Computed values

orthorhombic GaAlPAs (Pmm2), under biaxial strain of -1% in the (001) plane; WC; calculated smallest direct gap: 1.365 eV